Calculated properties

Within r2SCAN-L, tetragonal intermetallic Zr3Mn2Pd in P4/mmm is found to have a volume of 17.0 A^3/atom.